DFT results

B3LYP-D4/C-PCM with 12 explicit outer waters predicts that aqueous [Al(C3H2O4)3]³⁻ (octahedral, singlet, ligand bound by 6 carboxyl O; ligand, in any protonation state: malonate) has an average bond distance between Al and the carboxyl O of the ligand of 1.891 Å, a number of solute–H···OH₂ hydrogen bonds to the outer waters of 0.00 and a n_HB accepted from outer-shell waters of 11.